First-principles data

| Crystal | Symmetry | System | Method | Result |
|---|---|---|---|---|
| thortveitite-type Cd₂As₂O₇(001) surface | - | - | r²SCAN | surface energy 0.57 J/m² |
| In₂TeSe₄ | I4/m | temperature: 300, doping: 20 | r²SCAN with spin-orbit coupling | conductivity mass with 10²⁰ electrons per cm³ at 300 K 0.29 mₑ; peak power factor with electrons at 300 K for 10 fs 7.8 μW/(cm K²); peak power factor with electrons at 300 K for 10 fs along the best axis 8.0 μW/(cm K²); conductivity mass with 10²⁰ holes per cm³ at 300 K 1.65 mₑ; peak power factor with holes at 300 K for 10 fs 37.6 μW/(cm K²); peak power factor with holes at 300 K for 10 fs along the best axis 45.6 μW/(cm K²) |